Formula & Symmetry & System & experiment & Functional & Remark & Result \\
\hline
6H-ZnS & - & [11$\bar{2}$0] axis strained uniaxially by +3% & unstrained ZnS (6H, P63mc): band gap 3.84 eV & LDA & - & calculated minimum direct band gap 1.725 eV \\
Sr2CdGeN & P21/m & -2% biaxial strain in the (001) plane & - & r2SCAN & doubtful & elastic strain energy 6.576 meV per atom \\
ZrAgZn & P-62m & - & - & r2SCAN & - & volume 18.3 Å^3/atom \\
Mg$_{2}$Cu$_{3}$Si (magnesium copper silicide) & R$\bar{3}$m & - & - & MS-PBEl & - & formation energy -0.22 eV per atom \\
Pd$_{2}$CoNi$_{4}$ intermetallic & Imm2 & - & - & r2SCAN & - & volume 12.0 Å^3/atom \\
Li$_{2}$SnGeO$_{4}$ & Cm & - & - & r2SCAN & - & formation energy -1.90 eV per atom \\
Si$_{3}$C$_{2}$ & I$\bar{4}$m2 & - & - & OFR2 & doubtful: it includes the strain energy of another functional's geometry & formation energy 0.65 eV per atom \\
Hf3Fe4Ga & R-3m & - & - & vdW-DF2 & - & N(E) within ~0.2 eV of E$_{F}$ 0.935 states/eV per atom \\